First-principles data

GGA-PBE gives Pb_Bi (8-fold site) in NaScBi2Sb2 [Amm2, No. 38] (10% Pb) a density of electronic states g(E) within roughly 0.4 eV on either side of the Fermi level of 0.386 states/eV per atom.

LDA gives Mn3InC [Pm-3m] a density of electronic states g(E) within roughly 0.4 eV on either side of the Fermi level of 1.016 states/eV per atom, a spin polarization near the Fermi level of -25.26 % and a maximum site-projected spin moment of 1.252 μ_B.

r²SCAN predicts that As_C (site 1 of 6) in TaSiC2 [P3m1, No. 156] (1 in 24) has a density of electronic states g(E) within roughly 0.4 eV on either side of the Fermi level of 0.143 states/eV per atom.

GGA-PBEsol predicts that Sr2TiMnO6 [P4/mmm, No. 123] (remark: doubtful) has a density of electronic states g(E) within roughly 0.4 eV on either side of the Fermi level of 0.070 states/eV per atom and a spin polarization near the Fermi level of 83.71 %.

SCAN gives Ir3RuSe8 [R-3, No. 148] (remark: doubtful) a density of electronic states g(E) within roughly 0.4 eV on either side of the Fermi level of 0.611 states/eV per atom.

LDA predicts that neutral C_i in MoSiC2 [P63mc, No. 186] (32-atom cell) has a density of electronic states g(E) within roughly 0.4 eV on either side of the Fermi level of 0.401 states/eV per atom.

GGA-PBEsol predicts that a neutral H interstitial in TiH [Fm-3m] (54-atom cell) has a density of electronic states g(E) within roughly 0.4 eV on either side of the Fermi level of 0.817 states/eV per atom.

LDA predicts that neutral Al_Pt in PtInAl [F-43m, No. 216] (24-atom cell) has a density of electronic states g(E) within roughly 0.4 eV on either side of the Fermi level of 0.367 states/eV per atom.

GGA-PBEsol predicts that Al substituting for Si (site 1 of 2) in 6R-CaSi2 [R-3m] (1 in 16) has a density of electronic states g(E) within roughly 0.4 eV on either side of the Fermi level of 0.196 states/eV per atom.

GGA-PBE predicts that HfTi2N3 [I4/mmm, No. 139] has a density of electronic states g(E) within roughly 0.4 eV on either side of the Fermi level of 0.380 states/eV per atom.

rev-vdW-DF2 predicts that Zn_Cu in half-Heusler MgCuSb (1 in 8) has a density of electronic states g(E) within roughly 0.4 eV on either side of the Fermi level of 0.168 states/eV per atom.

GGA-PBE predicts that neutral Al_Cu (next to 7 Al and 4 Cu) in AgCu4Al5 [Cm, No. 8] (30-atom cell) has a density of electronic states g(E) within roughly 0.4 eV on either side of the Fermi level of 0.231 states/eV per atom.

PW91 predicts that VMn [Pm-3m] (remark: doubtful: the average over energy may be far from the value at the Fermi level itself, and can even change the other way) has a density of electronic states g(E) within roughly 0.4 eV on either side of the Fermi level of 0.489 states/eV per atom.

r2SCAN+D3(BJ) predicts that In_Pt in SnPt2Se6 [P-3m1, No. 164] (12.5% In) has a density of electronic states g(E) within roughly 0.4 eV on either side of the Fermi level of 0.152 states/eV per atom.

GGA-PBEsol predicts that La_Sr in SrPd5 [P6/mmm, No. 191] (1 in 6) has a density of electronic states g(E) within roughly 0.4 eV on either side of the Fermi level of 0.821 states/eV per atom.

GGA-PBE predicts that Ir2PdNiSi4 [Pm] has a density of electronic states g(E) within roughly 0.4 eV on either side of the Fermi level of 0.271 states/eV per atom.

rev-vdW-DF2 predicts that Mn2P2As3Br3 [P31m, No. 157] has a density of electronic states g(E) within roughly 0.4 eV on either side of the Fermi level of 0.258 states/eV per atom, a spin polarization near the Fermi level of 17.03 % and a maximum site-projected spin moment of 3.986 μ_B.

GGA-PBE gives HfW3O8 [C2/m, No. 12] a density of electronic states g(E) within roughly 0.4 eV on either side of the Fermi level of 0.422 states/eV per atom.

LDA predicts that neutral v_Zr in ZrTiS2Se2 [P-3m1, No. 164] (24-atom cell) has a density of electronic states g(E) within roughly 0.4 eV on either side of the Fermi level of 0.516 states/eV per atom.

r²SCAN predicts that TaNbW2Si8 [P-1, No. 2] has a density of electronic states g(E) within roughly 0.4 eV on either side of the Fermi level of 0.234 states/eV per atom, a G_VRH of 176.1 GPa, a VRH-averaged elastic modulus E of 411.9 GPa, an excess enthalpy over a mechanical mixture of C2/m TaWSi4 and C2/m NbWSi4 of -0.202 meV atom⁻¹, a ν (Hill average) of 0.170 and a polycrystalline longitudinal elastic wave velocity vl of 7.182 km s⁻¹.

GGA-PBE gives Pb substituting for Ga in A15 Nb3Ga [Pm-3n] (1 in 8) a density of electronic states g(E) within roughly 0.4 eV on either side of the Fermi level of 1.219 states/eV per atom.

GGA-PBEsol gives Ru9Hg3BC2 [P-3m1, No. 164] a density of electronic states g(E) within roughly 0.4 eV on either side of the Fermi level of 1.165 states/eV per atom, a spin polarization near the Fermi level of -9.12 % and a maximum site-projected spin moment of 0.229 μ_B.

LDA predicts that neutral v_N in In2AlNAs2 [Imm2, No. 44] (30-atom cell) has a density of electronic states g(E) within roughly 0.4 eV on either side of the Fermi level of 0.166 states/eV per atom.

LAK gives a neutral Ti-on-Al antisite (site 1 of 3) in TiAl2 [Cmmm] (36-atom cell) a density of electronic states g(E) within roughly 0.4 eV on either side of the Fermi level of 0.512 states/eV per atom.

LDA gives fluorite-type NbH2 [Fm-3m] a density of electronic states g(E) within roughly 0.4 eV on either side of the Fermi level of 0.358 states/eV per atom.

GGA-PBE gives the (10-10) WN surface [P63mc, No. 186] (9.9 Å film) a density of electronic states g(E) within roughly 0.4 eV on either side of the Fermi level of 0.589 states/eV per atom.

revPBE predicts that breithauptite (NiSb) has a density of electronic states g(E) within roughly 0.4 eV on either side of the Fermi level of 0.577 states/eV per atom.

GGA-PBEsol gives W3Ta2MoB2P2 [Pm, No. 6] a density of electronic states g(E) within roughly 0.4 eV on either side of the Fermi level of 0.472 states/eV per atom and an excess enthalpy over a mechanical mixture of Amm2 W3Mo3B2P2 and Amm2 W3Ta3B2P2 of -6.150 meV atom⁻¹.

rev-vdW-DF2 predicts that a neutral Ta vacancy in TaWSe4 [P-6m2] (24-atom cell) has a density of electronic states g(E) within roughly 0.4 eV on either side of the Fermi level of 0.271 states/eV per atom.

GGA-PBEsol gives Sb_Si in GeSi2C2Sn [Cm, No. 8] (1 in 10) a density of electronic states g(E) within roughly 0.4 eV on either side of the Fermi level of 0.254 states/eV per atom.

r²SCAN gives CoCuAl [F-43m] a density of electronic states g(E) within roughly 0.4 eV on either side of the Fermi level of 1.028 states/eV per atom, a spin polarization near the Fermi level of -61.20 % and a maximum site-projected spin moment of 1.607 μ_B.

LDA predicts that a neutral Zr vacancy (next to 3 C and 3 N) in Zr2CN [P-3m1] (36-atom cell) has a density of electronic states g(E) within roughly 0.4 eV on either side of the Fermi level of 0.255 states/eV per atom.